Simulation summary

Task: estimate the harmonic transition-state theory on RPBE//rev-vdW-DF2 result for the reaction Ti(N(CH3)2)3(Cp)* → Ti(N(CH3)2)3* + (Cp)* on Si-terminated C54-TiSi2(111) precovered with 7.7 CH3 per nm² (supercell area of 1.82 nm²) (remark: the surface itself rearranges; only an estimate, as no saddle converged; may be too fast, as any rise to the separated fragments isn't counted).
Answer: common logarithm of the reaction probability per surface collision from the gas phase at 300 °C, layer blocking not included -31.8

Task: estimate the r2SCAN+rVV10//rev-vdW-DF2 result for the reaction O2* → 2 O* on Ru(0001) precovered with 5.9 Cl per nm² (1.02 nm² cell) (remark: the same calculation in rev-vdW-DF2 missed its lab check on clean surfaces' barriers; any barrier to entering the layer is left out).
Answer: transition-state energy referenced to the vapor-phase reactant -1.63 eV

Q: What does r²SCAN give for an In atom (bonded to 5 O; to 6 O without the defect; 2.46 Å from the defect) at an O vacancy (charge 0; the missing O was bonded to 4 In; nearest metals In at 1.4 Å, In at 2.0 Å, In at 2.4 Å, In at 2.5 Å and Zn at 3.3 Å) in amorphous In-Zn oxide (In:Zn = 1:1) (remark: such values missed their lab check, which had only other elements; a learned potential made the glass)?
A: The ¹¹⁵In quadrupolar coupling constant C_Q is 288 MHz and the EFG asymmetry parameter η is 0.84.

Q: What does binary-encounter-Bethe (BEB) theory on G0W0 levels//ωB97X-D3(BJ) give for gaseous MoCp2(OMe)2 (name: bis(cyclopentadienyl)dimethoxomolybdenum) (remark: not checked against measurements)?
A: The Maxwellian-averaged ionization rate coefficient at an electron temperature of 2 eV is 2.6e-15 m³/s, the Maxwellian-averaged ionization rate coefficient at an electron temperature of 3 eV is 1.4e-14 m³/s, the Maxwellian-averaged ionization rate coefficient at an electron temperature of 5 eV is 7.1e-14 m³/s and the Maxwellian-averaged ionization rate coefficient at an electron temperature of 10 eV is 3.2e-13 m³/s.

Q: What does rev-vdW-DF2//r2SCAN+rVV10 give for the reaction AlCH3(g) → AlCH3* (adsorption of a growth species) on In-adatom-stabilized clean InN(000-1)-(2×2) surface (1.30 nm² supercell) (remark: not checked against measurements; a bond of the slab itself opens)?
A: The adsorption energy (negative values indicate binding) is -5.53 eV.

Q: What does r2SCAN ΔSCF give for a Zn atom (neighbours O at 2.11, 2.12, 2.15 and 2.25 Å; H at 1.64 Å; nearest metal Zn at 3.14 Å; 1.64 Å from the defect) at interstitial H (charge -1; as H on metal; nearest metals Zn at 1.6 Å, Zn at 2.4 Å, In at 2.7 Å, In at 3.3 Å and In at 3.4 Å) in amorphous In-Zn oxide (In:Zn = 2:1) (remark: not checked against measurements; a learned potential made the glass; usually not the lowest form at this charge; without the cell's charged background, about 0.2 eV higher per unit of positive charge)?
A: The ΔBE(Zn 2p) relative to the Zn mean in the defect-free film is 0.00 eV.

Q: What does r2SCAN with half a core hole give for an O atom (neighbours Ga at 1.85 Å (which has 5 O), Ga at 1.98 Å (5 O), In at 2.23 Å (6 O)) in amorphous In-Ga oxide (In:Ga = 1:2) (defect-free, quenched sample 7, 1 eV broadening, energy scale calibrated to ZnO's measured peak) (remark: such values missed their lab check; a learned potential made the glass)?
A: The O K-edge absorption threshold (taken at a cross-section of 0.25 Mb) is 531.81 eV, the center of gravity of the O K-edge absorption from 528 to 548 eV is 539.09 eV, the X-ray absorption peak energy E_p (O K edge, 1st of 5 peaks) is 533.8 eV, the energy of the 2nd of 5 peaks in the O K-edge XANES is 535.9 eV, the O K-edge XANES peak position (peak 3 of 5) is 538.9 eV and the E_peak (O K-edge XAS, peak 4 of 5) is 542.2 eV.

Task: estimate the r2SCAN+rVV10 on r2SCAN geometries result for an interstitial Bi atom in amorphous hydrogenated silicon nitride, a-SiN:H, containing 20 at.% H (defect charge 0, energetically preferred site of each cell, arithmetic mean over cells) (remark: not checked against measurements; the glass is a bond-switching model).
Answer: E_sol (ref. bulk Bi) 1.77 eV and formation energy with μ_Bi set to the energy of an isolated Bi atom -0.77 eV

Task: estimate the r²SCAN result for the (Cu_Zn–Va_O) defect complex in zincite (ZnO) (total magnetic moment 1 μB for q = 0 and 0 μB for q = -1) (remark: one charge is never the lowest (negative U); such values missed their lab check).
Answer: Franck–Condon relaxation energy in charge state 0 after a vertical transition from charge state -1 0.59 eV, Huang–Rhys factor in charge state 0, starting from the geometry of charge state -1 22, effective vibrational energy ħΩ of the charge 0 state along the 0/-1 configuration coordinate 20 meV, Franck–Condon relaxation energy in charge state -1 after a vertical transition from charge state 0 0.70 eV, Huang–Rhys factor in charge state -1, starting from the geometry of charge state 0 22 and effective vibrational energy ħΩ of the charge -1 state along the 0/-1 configuration coordinate 26 meV

Q: What does r²SCAN give for the (H_i–H_i) defect complex in A-type La2O3 (charge 0, C2h symmetry, local vibrational mode: the highest of 4, mainly a stretch of H-H)?
A: The isotope shift of the harmonic frequency on replacing both H atoms of the defect with D is -1236.6 cm^-1 and the harmonic H/D frequency ratio with both H atoms of the defect replaced by D is 1.414.

Task: estimate the B3LYP-D4/C-PCM with no outer waters result for [Hg(CH2N5)2(H2O)2] in water (distorted seesaw, singlet, ligand bound by 2 ring N; ligand, in any protonation state: 5-aminotetrazolate).
Answer: bond distance from Hg to the endocyclic N atom of the ligand 2.049 Å, shortest Hg–O_w bond distance 2.730 Å and max. mercury–water bond length r(Hg–O_w) 2.784 Å

Task: estimate the ωB97M-V//ωB97X-D3(BJ) result for the product complex of the gas-phase reaction CoCp2 + SiCl(OSiH3)3 → CoCpCl + Si(OSiH3)3(cyclo[CHCHCHCHCH]) (doublet; second reactant: a molecular model of a chloride; surface modeled: silica) (remark: not checked against measurements).
Answer: relative enthalpy at 298 K (vs. separated reactants) 50.1 kJ mol⁻¹